Simulation summary

We ran DFT (PBEsol) on Al3NAsSb (P3m1) and found that its formation enthalpy is -0.19 eV per atom.